Within r2SCAN meta-GGA, TiPt5Ga(001) [#123] (top layer Ga, then 2 Pt and, on the other side, top layer 2 Pt, then TiPt) is found to have a mean surface energy of 1.75 J/m² and a mean tensile surface stress averaged over directions of 0.6 N/m.
Cu2CdSiS4 [Pmn21] was studied in r2SCAN meta-GGA, where its energy above hull equals 0.0 meV/atom, its cohesive energy equals 3.81 eV/atom and its density equals 4.30 g/cm³. Experimentally, it has a density of 4.27 g/cm³ (orthorhombic, X-ray density).
Hydrogen at an interstitial site in red zinc diphosphide (Δμ at the growth limit of lowest defect ΔHf) was studied in r2SCAN with HSE06 band edges, where its formation energy with Fermi level at valence band top (charge +1) equals 0.54 eV, its formation energy with Fermi level at valence band top (charge 0) equals 2.44 eV and its formation energy with Fermi level at valence band top (charge -1) equals 3.52 eV.
A neutral vacancy on the potassium sublattice in KLi2As [#59] (K-rich) was studied in r2SCAN meta-GGA, where its unrelaxed formation energy equals 2.00 eV.
barium trisulfide(010) [#18] (top layer half a plane of S, then S) was studied in r2SCAN+rVV10, where its filled surface states above valence top equals 0.47 eV and its tensile surface stress averaged over directions equals 0.1 N/m.
Within r2SCAN meta-GGA, lacunar spinel AlMo4S8(100) [#216] (top layer 4 S, then 2 Mo, from the bulk band edges) is found to have an electron affinity of 5.0 eV.
Within HSE06 hybrid DFT, fluorine incorporated on the sulfur sublattice in CdInPS [#160] is found to have a transition level above valence band (+1/0) of 1.56 eV and a transition level below conduction band (+1/0) of 0.01 eV.
Hydrogen at an interstitial site in Ca7NbSi4O17F [#7] was studied in r2SCAN with HSE06 band edges (remark: further charges may be stable), where its transition level above valence band (+1/-1) equals 4.00 eV and its transition level below conduction band (+1/-1) equals 1.58 eV.
Within HSE06 hybrid DFT, carbon incorporated on the boron sublattice paired with magnesium incorporated on the boron sublattice in h-boron nitride is found to have a transition level above valence band (+1/0) of 1.05 eV and a transition level below conduction band (+1/0) of 4.51 eV.
Within r2SCAN+rVV10, In2UI4Cl2 [#12] is found to have a nearest neighbours (U–Cl) of 2.54 Å, a nearest neighbours (U–I) of 3.04 Å and a nearest neighbours (In–I) of 3.43 Å.
Interstitial palladium in palladium sulfate [#15] was studied in HSE06 hybrid DFT, where its transition level above valence band (+1/0) equals 1.94 eV, its transition level below conduction band (+1/0) equals 1.21 eV, its transition level above valence band (0/-1) equals 2.58 eV and its transition level below conduction band (0/-1) equals 0.58 eV.
Li on Zn's site in ZnP2S6 [C2/c] (in the growth that favours it most) was studied in r2SCAN with HSE06 band edges (remark: further charges may be stable), where its formation energy with Fermi level in mid gap equals -0.04 eV.
Within DD-RSH-CAM, a vacancy on the sulfur sublattice in BaAuSF [#67] is found to have a transition level above valence band (+1/0) of 0.50 eV, a transition level below conduction band (+1/0) of 2.64 eV, a transition level above valence band (0/-2) of 2.48 eV and a transition level below conduction band (0/-2) of 0.67 eV.
A self-trapped electron polaron in MgCdSn2As4 [#82] was studied in r2SCAN+rVV10 (remark: no self-trapped carrier was found), where its trapping energy equals 0.00 eV.
Within DD-RSH-CAM, a sulfur-on-mercury antisite defect in HgCd3S4 [#215] is found to have a transition level above valence band (+1/0) of 0.96 eV, a transition level below conduction band (+1/0) of 1.15 eV, a transition level above valence band (0/-1) of 2.00 eV, a transition level below conduction band (0/-1) of 0.11 eV, a transition level above valence band (-1/-2) of 2.08 eV and a transition level below conduction band (-1/-2) of 0.03 eV.
Boron incorporated on the silicon sublattice paired with a vacancy on the nitrogen sublattice in sinoite (disilicon dinitride oxide) was studied in PBE0 (remark: B_Si–v_N can rearrange into a lower defect; v_N can rearrange into a lower defect), where its binding energy (positive if they attract) (B_Si(-1) + v_N(+1) → B_Si–v_N(0)) equals 3.11 eV and its binding energy (positive if they attract) (B_Si(-1) + v_N(-1) → B_Si–v_N(-2)) equals -0.95 eV.